compound  system  functional  remark  result
amorphous HfO2 with 6.7 OH per nm²  reaction [C6H5O3P]H* + Hf(NMe2)4 → [C6H5O3P]Hf(NMe2)3* + HNMe2 (Hf(NMe2)4 = tetrakis(dimethylamido)hafnium) at a full inhibitor layer of phenylphosphonic acid (bound by PhPO3H2 + OH* → PC6H5O3* + H* + H2O; 3.3 per nm²), 1.19 nm² cell  rev-vdW-DF2//r²SCAN+rVV10  not checked against measurements; one patch of a glass that a learned potential made  energy of the adsorbed products relative to the separated reactants -0.36 eV
clean TiN(100)  TiI4 adsorbed on a full inhibitor layer of butanethiol (bound by BuSH → C4H9S* + ½ H2; 5.6 per nm²), 1.78 nm² surface unit cell  r²SCAN+rVV10  its electronic state is in doubt; the reference layer relaxed to a lower form  nearest-neighbour distance from the molecule's I to inhibitor H 3.18 Å; precursor Ti height relative to the top of the undisturbed layer (highest heavy atom) 4.0 Å; q_Bader of the adsorbed molecule -0.16 e